## CaZnGe (space group F-43m, #216)
PBEsol results
volume per atom: 21.1 Å^3/atom

## HfNbW2C4 (space group Pmm2, #25)
SOGGA11 results
volume per atom: 11.2 Å^3/atom

## Ga2AlB2Sb5 (space group R3m)
r2SCAN+rVV10+SOC results
volume per atom: 24.3 Å^3/atom

## TaIr2Cu (space group I4/mmm, #139), ε_biax = +1.6% in the (001) plane
PBEsol results
volume per atom: 14.4 Å^3/atom